monoclinic C8H4N2Se2 [P21/c, No. 14] | LDA (remark: doubtful: it includes the strain energy of another functional's geometry) | formation enthalpy: 0.1 eV per atom
ZnO [R3m], -1% biaxial strain in the (10-10) plane | CHGNet 0.3.0 (machine-learned potential) | ΔE vs. the undeformed cell: 1.099 meV/atom | average in-plane normal stress (+ tensile, − compressive): -1.447 GPa